{"formula": "tetragonal TmScPt6B2", "sg": "P4mm", "xc": "GGA-PBE", "ΔE_f [eV per atom]": -0.9}